Formula  Space group  Case  Functional  Remark  Result
cubic copper  Fm-3m, #225  P-S complex formed by replacing two Cu atoms with one P and one S, supercell size: 108 sites  RPBE on rescaled r²SCAN geometries  the same calculation in r2SCAN missed its lab check on indium's pairs in Cu and Ag; the two sharing one site, which wasn't tried, may be lower  maximum binding energy among the configurations examined (attraction positive) 0.161 eV
one Zr atom on a perfect hexagonal SiO2 bilayer sheet without a substrate  -  -  HSE06+rVV10 on r²SCAN+rVV10 geometries  the same calculation in r2SCAN+rVV10 missed its lab check  adsorption energy at the most stable site, relative to the isolated atom (positive = bound) 1.95 eV; ΔE_TS for atom permeation, referenced to the gas-phase atom 0.48 eV
Ti adatom on free-standing 1L 1H-MoS2 with a V_Mo + 3V_S defect complex of adjacent sites, cut from the upper face  -  -  RPBE on r²SCAN+rVV10 geometries  the same calculation in r2SCAN+rVV10 missed its lab check  adsorption energy at the most stable site, relative to the isolated atom (positive = bound) 6.70 eV; energy of the lowest-energy site referenced to the adatom on the pristine sheet -4.62 eV
one K atom on free-standing monolayer h-BN with a six-atom hole (one ring)  -  -  HSE06+rVV10 on r²SCAN+rVV10 geometries  the same calculation in r2SCAN+rVV10 missed its lab check  adsorption energy at the most stable site, relative to the isolated atom (positive = bound) 3.26 eV; energy of the lowest-energy site referenced to the adatom on the pristine sheet -3.07 eV